r2SCAN+U+rVV10 run on V2I3Br (C2/m) finished: pressure coefficient of the band gap dE_g/dP = -58.4 meV/GPa, theoretical band gap volume deformation potential = 0.93 eV, theoretical volume deformation potential of the minimum direct band gap = 0.83 eV, d(log moment)/d(log volume) = 0.03, bulk modulus (K) = 16.0 GPa
r2SCAN+rVV10 shifted to the HSE06 gap run on CsCuInBr6 (P1) finished: n(0) = 2.02, high-frequency relative permittivity = 4.10, optical constant n at 589 nm = 2.15, Δn (long-wavelength limit) = 0.198, birefringence at 589 nm = 0.663, direct absorption onset at α = 1 μm⁻¹ = 1.98 eV
r2SCAN run on GeNSc₃ (P4/mbm, no. 127) finished: CIE 1976 lightness = 66, color coordinate a* = 0.00, CIE 1976 b* coordinate = -2, CIELAB chroma C* = 2
r2SCAN run on CuNi₃Sr₃ (Cmcm, no. 63) finished: real relative permittivity (n² − k²) at 633 nm = -1.1, imaginary part of the dielectric function at 633 nm = 16
r2SCAN run on GeLi₃Pd₄ (I4/mmm, no. 139) finished: Pd 4d electron count per atom (filled states) = 9.5, band center ε_4d − E_F of occupied Pd states = -3.21 eV, Ge 4s electron count per atom (filled states) = 1.4, band center ε_4s − E_F of occupied Ge states = -9.44 eV, Ge 4p electron count per atom (filled states) = 2.9, band center ε_4p − E_F of occupied Ge states = -4.24 eV
r2SCAN run on AlMo₅ (C2/m, no. 12) finished: density of states at the Fermi level = 0.53 per eV per atom
r2SCAN run on Si₂₃Zn (Pm-3n, no. 223) finished: mean net atomic charge of Zn from Bader analysis = 0.21 e, mean net atomic charge of Si from Bader analysis = -0.01 e
r2SCAN run on Mg₃Pd₄Zr (P4/mmm, no. 123) finished: E_f = -0.69 eV/atom
r2SCAN run on La₃MgN₆P₂ (P-3m1, no. 164) finished: V_zz at the N nucleus = 3.06 ×10²¹ V/m², EFG asymmetry parameter η at the N site = 0.20, size of the N NMR quadrupolar coupling C_Q = 1.51 MHz, highest NQR transition frequency for N = 1.21 MHz
r2SCAN run on Zr5Si2Se2 (Cmce) finished: Im ε_inter at ħω = 3 eV = 12, Im ε_inter at ħω = 5 eV = 8.3
r2SCAN+rVV10 run on CeCsSeTe (P-3m1, no. 164) finished: E_f = -1.84 eV/atom
HSE06 with spin–orbit coupling run on BaCuAs (P63/mmc) finished: largest principal hole effective mass = 0.77 m₀, density-of-states mass m_d* for holes = 0.23 m₀, effective density of states for holes at room temperature = 2.7e+18 cm^-3